At the MACE-MPA-0+D3(BJ) (machine-learned potential) level, ZrSn2S4Se2 [P3m1] (-3% uniaxial strain along [11-20]) shows an E(ε) − E(0) of 7.856 meV per atom and a uniaxial stress (tension positive) of -3.726 GPa.
At the PET-MAD-S 1.6 (machine-learned potential) level, LaCuZn2Ge [Fmm2] shows a V/N of 19 A^3/atom.
According to M06-SX, wurtzite ZnS [P63mc] (-1.2% uniaxial strain along [11-20]) has a calculated energy band gap of 3.5 eV. Experimentally, unstrained ZnS (2H, P63mc) has a band gap of 3.91 eV (2 K, gap at Gamma).
At the rev-vdW-DF2 level, Ge2SSe3 [P-1, no. 2] (in the Hf2SSe3 lattice) shows a DOS within ~0.4 eV of E_F of 0.509 states/eV per atom.
According to r2SCAN+D4, Rh2O3(II)-type gallium oxide has a one-third of the trace of the high-frequency dielectric tensor of 4.181 and a long-wavelength index of refraction (isotropic average) of 2.045. In experiments on Ga2O3 (C2/m), the electronic permittivity is 3.7 (from n squared) and the refractive index is 1.93.
According to HSE06, BPt2 [P6_3/mmc, no. 194] ([0001], [11-20] shear strain component = +2.25%) (remark: without LO-TO splitting) has a maximum zone-center phonon frequency (no LO-TO splitting) of 540 cm⁻¹.
At the r2SCAN level, MgZn2STeSe [C2] (remark: without LO-TO splitting) shows a maximum zone-center phonon frequency (no LO-TO splitting) of 335 cm⁻¹.
At the PET-OMAD-S+D3(BJ) (machine-learned potential) level, InS3Sb [Pmn2_1, no. 31] shows a min. optical phonon freq. at Γ (imag. as negative) of 18.62 cm⁻¹.
According to PBEsol, B4Ca2Co4NO [Cmmm, no. 65] (uniaxial strain ε = +2.4% along [100]) has a V/N of 10 A^3/atom.
At the OFR2 level, Cu2NiSn4 [C2/m, no. 12] (uniaxial strain ε = +2% along [001]) shows a calculated energy band gap of 0.0 eV.
According to r2SCAN, BiBrCaS2 [C2/m, no. 12] has a one-third of the trace of the high-frequency dielectric tensor of 5.628 and a long-wavelength index of refraction (isotropic average) of 2.372.
According to PBEsol, Cd3Mg2S4Se [R3m, no. 160] (+1.5% biaxial strain in (10-10), no Poisson relaxation) (remark: without LO-TO splitting) has a maximum zone-center phonon frequency (no LO-TO splitting) of 354 cm⁻¹.
According to revTPSS, CoGaHfMg [F-43m, no. 216] has a V/N of 15 A^3/atom.
According to SG4, HfIn9Zr2 [Fmmm, no. 69] has a DOS within ~0.4 eV of E_F of 0.376 states/eV per atom and a ΔH_mix relative to ZrIn3 (I4/mmm) and HfIn3 (I4/mmm) of -0.342 meV per atom.
At the HSE06 level, NbTiZn2 [P4/mmm, no. 123] shows a min. optical phonon freq. at Γ (imag. as negative) of 162.6 cm⁻¹.
At the PBEsol level, Hf2S6Zr [Cm, no. 8] (uniaxial [100] strain of +2%, laterally clamped) (remark: doubtful) shows a one-third of the trace of the high-frequency dielectric tensor of 10.76 and a long-wavelength index of refraction (isotropic average) of 3.280.